compound	space group	system	method	remark	result
Sr5Cu3	Fmmm	Zn substituting for Cu (8-fold site), 1 in 12	WC	-	density of states within about 0.4 eV of the Fermi level 0.685 states/eV per atom
AuAsTe	Pca21	neutral Te vacancy, 24-atom cell, from the pure elements	rVV10	-	formation energy 2.0 eV
Sc5Pt4Zn	P4/mmm	(101) surface, 13.0 Å film	HSE	-	density of states within about 0.2 eV of the Fermi level 0.438 states/eV per atom
YAlGe	I4/mmm	substitutional Cd on the Al site (Cd_Al), on 1 of 10 sublattice sites	TM	doubtful: it includes the strain energy of another functional's geometry	substitution energy 0.4 eV
In2GeGa2Te5	Cm	Al substituting for Ga (site 2 of 2), 1 in 6	r2SCAN+SOC	doubtful: it includes the strain energy of another functional's geometry	substitution energy -0.2 eV
HZO	I4₁/amd	neutral Zr-on-Hf antisite (Zr_Hf), supercell of 24 atoms	GW (G0W0 from r2SCAN)	-	calculated widest gap near the Fermi level 5.003 eV; calculated gap between filled and empty levels 5.003 eV
Ca₆VO₈	I4/mmm	neutral Ca interstitial (Caᵢ), supercell of 30 atoms	OFR2	doubtful: the average over energy may be far from the value at the Fermi level itself, and can even change the other way	density of states within about 0.4 eV of the Fermi level 0.162 states/eV per atom
Bi₅S₇	C2/m	neutral vacancy on the S sublattice (V_S) (site 3 of 4), supercell of 36 atoms	r²SCAN	-	density of states within about 0.4 eV of the Fermi level 0.199 states/eV per atom
SnGe₅Si₈	R3m	neutral Sn-on-Ge antisite (Sn_Ge) (site 1 of 5), supercell of 42 atoms	r²SCAN	-	mean outward shift of the defect site's first shell of neighbours 0.136 Å; largest shift of a host atom 0.137 Å
MgSc2Br6	C2/m	neutral Sc vacancy, 27-atom cell	r2SCAN+rVV10	-	density of states within about 0.4 eV of the Fermi level 0.441 states/eV per atom
PtAg₈(001)	I4/mmm	4.0-Å-thick slab	HSE	doubtful	density of states within about 0.2 eV of the Fermi level 0.234 states/eV per atom
Cs5Nb2S4Br9	Immm	neutral Br vacancy (site 3 of 3), 40-atom cell	HSE	doubtful	calculated widest gap near the Fermi level 1.703 eV
Ti₃IrRh₂	P4/mmm	substitutional Nb on the Ti site (Nb_Ti) (next to 8 Rh and 4 Ti), on 1 of 12 sublattice sites	GGA-PBEsol	-	substitution energy 0.8 eV
Fe₂CoAl₄	I4/mmm	neutral Co-on-Al antisite (Co_Al), supercell of 28 atoms	r2SCAN+rVV10	doubtful	spin polarisation near the Fermi level -36.73 %; net spin moment of the cell 11.04 μB; largest spin moment on one atom 1.934 μB
InAl4PSb4	I-4	(100) surface, 19.2 Å film	GGA-PBEsol	-	surface energy 0.9 J/m2
CaAuAs(112̄0)	P6₃mc	11.0-Å-thick slab	HSE	-	ionization energy 4.2 eV